First-principles data

Compound & Space group & System & Functional & Result \\
\hline
Ba2Mg2Ga & C2/c & (001) surface, 11.2 Å film & PBEsol & computed bandgap energy 0.00 eV \\
211 MAX phase AlCr$_2$C & - & - & r²SCAN & DOS within ~0.4 eV of E$_F$ 0.778 states/eV per atom \\
SnMgAt$_4$ & C2/m, No. 12 & - & vdW-DF-cx & effective mass of electrons 0.27 m_e \\
SnNiNb & F-43m, No. 216 & (110) facet, 8.4 Å film & MACE-MPA-0 (machine-learned potential) & surface formation energy 1.65 J m⁻² \\